First-principles data

At the r2SCAN meta-GGA level, C4H5N3O2 [P1] (ε_[010] = -1%, uniaxial) (remark: doubtful) shows an electron effective mass of 2.78 m_e.
According to TPSS, Mg4Sn3GeSb8 [P1] has an electron effective mass of 0.07 m_e.
According to BLYP, ordered Mg0.25Zn0.75S0.25Te0.75 [Amm2] (remark: doubtful: the differences between the cells may be largely numerical noise or rounding) has an electron effective mass of 0.10 m_e.
According to HSE06 hybrid DFT, BaHSeI [P63mc] (lattice fixed to that of BaHSI) has an electron effective mass of 0.69 m_e.